Formula	Space group	System	Theory	Remark	Electron effective mass [mₑ]
Al$_{2}$GaIn$_{3}$P$_{6}$	C222, no. 21	-	rSCAN	doubtful	0.19
ordered Al$_{0.25}$In$_{0.75}$Br$_{3}$	C2, no. 5	-	r2SCAN+D3(BJ)	-	0.48
Cd$_{4}$Zn$_{2}$S$_{5}$Se	P1, no. 1	-	r2SCAN	-	0.15
BiSr$_{4}$Te$_{2}$Br	I4/mmm, no. 139	-	PBEsol	doubtful	0.34
MgZnIn4Si2N8	Amm2	-	MS2	-	0.16
YScTe3	P21/m	-	r2SCAN	doubtful	0.67
SnCdGe$_{2}$O$_{6}$	C2/c, no. 15	-	SG4	-	0.92
Pd$_{4}$Rb$_{5}$K$_{3}$S$_{4}$Se$_{4}$	P1, no. 1	-	r2SCAN	doubtful	0.69
MgSrBaS$_{2}$Br$_{2}$	Cmcm, no. 63	-	PBEsol	doubtful	0.62
Pb$_{4}$GeSe$_{5}$	I4, no. 79	-	LDA	-	0.39
Zn$_{3}$MgSe$_{3}$Te	R3m, no. 160	-	LDA	-	0.09
RhCsSe$_{2}$	P$\bar{3}$m1, no. 164	-	PBEsol	-	0.37
HgMg$_{4}$SeTe$_{4}$	I$\bar{4}$, no. 82	-	PBEsol	-	0.15
Ca2MgV2O8	R-3m	-	PBEsol	-	2.09
BaCaY4O8	#216	-	AK13	-	0.91
Al$_{2}$HgCd$_{3}$Ag$_{2}$S$_{8}$	Pm, no. 6	-	PBEsol	-	0.15
Ga$_{2}$Al$_{2}$Li$_{4}$Te$_{5}$Se$_{3}$	P1, no. 1	-	MS1	-	0.51
HgCdMg$_{2}$Te$_{3}$Se	P1, no. 1	-	r2SCAN	-	0.15
TiGaAlO$_{5}$	Cmc2$_{1}$, no. 36	-	PBEsol	doubtful	2.20
PbCa$_{2}$I$_{6}$	P$\bar{3}$1m, no. 162	isolated sheet, N = 2 layers	r2SCAN+D3(BJ)	-	0.77
1T-PtS2	P-3m1	-	rVV10	-	0.27
GeSiS$_{3}$	P2$_{1}$/c, no. 14	-	r2SCAN	-	0.59
Sn$_{2}$ZrS$_{6}$	P$\bar{3}$1m, no. 162	-	LDA	-	0.49
V$_{2}$OF$_{4}$	C2/c, no. 15	-	PBEsol	doubtful	4.45